DFT results

KTa$_{2}$Mo$_{2}$Si$_{8}$N$_{16}$ (#63); DFT (r2SCAN); formation energy per atom -1.18 eV per atom
CuAl$_{3}$O$_{6}$ (#148); DFT (r2SCAN); formation energy per atom -2.59 eV per atom